Computed values

At the WC level, Au5FBr4 in I4/mmm shows a density of states N(E) averaged over approximately E_F ± 0.2 eV of 0.349 states/eV per atom. At the PBE level, SnGe in C2/m (biaxial ε_∥ = +1.5%, (010) plane) shows a density of states N(E) averaged over approximately E_F ± 0.2 eV of 0.477 states/eV per atom, a strain energy of 3.984 meV/atom and a ⟨σ_∥⟩ (tension positive) of 1.760 GPa. According to PBE+D3(BJ), rhombohedral elemental antimony (biaxial ε_∥ = +1%, (0001) plane) (remark: doubtful) has a density of states N(E) averaged over approximately E_F ± 0.2 eV of 0.070 states/eV per atom. According to r2SCAN+rVV10, MoReSTe₃ in P3m1 (2 GPa) has a density of states N(E) averaged over approximately E_F ± 0.2 eV of 0.537 states/eV per atom. According to r2SCAN, Ca₂TiReO₆ in Fm-3m has a density of states N(E) averaged over approximately E_F ± 0.2 eV of 0.405 states/eV per atom. At the optB86b-vdW level, NbSTe in P-6m2 shows a density of states N(E) averaged over approximately E_F ± 0.2 eV of 1.207 states/eV per atom. At the PBEsol level, titanium in Fm-3m (2 GPa) shows a density of states N(E) averaged over approximately E_F ± 0.2 eV of 1.694 states/eV per atom and a Fermi velocity averaged over the Fermi surface of 3.463 10⁵ m/s. According to PBE, LiLaCu₄Ge₄ in P4mm has a density of states N(E) averaged over approximately E_F ± 0.2 eV of 0.429 states/eV per atom. According to PBE, RuCoSi₄ in R-3m (7.5 GPa) has a density of states N(E) averaged over approximately E_F ± 0.2 eV of 0.339 states/eV per atom. At the PBEsol level, Ti₂PdAu in Pmm2 (uniaxial strain ε = -0.75% along [001]) shows a density of states N(E) averaged over approximately E_F ± 0.2 eV of 1.135 states/eV per atom, a Fermi velocity averaged over the Fermi surface of 2.646 10⁵ m/s, a strain energy of 0.572 meV/atom and a stress along the uniaxial loading direction (positive for tension) of -1.603 GPa. At the LDA level, cobalt monoselenide in P6₃/mmc (ε = -3.6% along [0001], all other strain components zero) shows a density of states N(E) averaged over approximately E_F ± 0.2 eV of 0.860 states/eV per atom. According to PBEsol, Hf2Ag in I4/mmm (-1.5% biaxial strain in the (001) plane) has a density of states N(E) averaged over approximately E_F ± 0.2 eV of 0.457 states/eV per atom, a Fermi velocity averaged over the Fermi surface of 4.683 10⁵ m/s, a strain energy of 3.858 meV/atom and a ⟨σ_∥⟩ (tension positive) of -2.078 GPa.